Computed values

Within HSE06 on r²SCAN geometries, an O atom (bonded to 1 In, 1 Ga and 2 Zn; 3.48 Å from the defect) at interstitial H (charge +1; as a hydroxyl; nearest metals Zn at 2.3 Å, In at 2.5 Å, Zn at 2.8 Å, In at 2.9 Å and Zn at 3.1 Å) in amorphous InGaZnO4 generated with a cooling rate of 270 K/ps (remark: such values missed their lab check; a learned potential made the glass) is found to have a quadrupole coupling C_Q of ¹⁷O of -2.26 MHz.